DFT results

## CO adsorbed on Mo(110) precovered with 5.3 C per nm², 1.12 nm² cell
rev-vdW-DF2 results
remark: the surface itself rearranges; the layer has a lower arrangement that the search missed
d_min(C–Mo), adsorbate C to surface Mo: 2.02 Å
d_min(O–Mo), adsorbate O to surface Mo: 2.15 Å
d_C–O of the adsorbed species: 1.31 Å